Calculated properties

With DFT-r2SCAN, we obtain for the (001) surface plane of Ca₃RhCu (space group Pmmn) (6.5 Å slab) a work function Φ of 3.35 eV.
Calculations on a neutral La vacancy in LaRh3Ga2 (space group P6/mmm) (36-atom cell) with DFT-r2SCAN yield a mean outward relaxation of the nearest neighbours around the defect of -0.076 angstrom and a maximum atomic displacement in the host lattice of 0.950 angstrom.
Calculations on In₂SeS (space group P6₃mc) with PET-OMat-S+D3(BJ) (machine-learned potential) yield a formation enthalpy of -0.54 eV/atom.
With BLYP, we obtain for the (100) surface plane of TiMnSb (space group P4/nmm) (8.1 Å slab) (remark: doubtful: it includes the strain energy of another functional's geometry) a surface energy γ of 1.00 J/m^2.
With DFT (LDA), we obtain for the (112̄0) surface plane of KBiSeTe (space group R3m) (6.6 Å slab) (remark: doubtful: it includes the strain energy of another functional's geometry) a surface energy γ of 0.55 J/m^2.
With DFT-PBEsol, we obtain for the (110) surface plane of beta-RbCrCl₃ (space group C2/m) (12.0 Å slab) (remark: not the ground state) a surface energy γ of 0.08 J/m^2.
Calculations on fergusonite LuTaO₄ (space group C2/c) with DD-RSH-CAM yield a calculated width of the largest electronic gap close to EF of 6.938 eV and a calculated energy gap between occupied and unoccupied states of 6.938 eV.
Calculations on YbSn3 (space group Pm-3m) with LDA (VWN) yield a calculated band gap of 0.00 eV.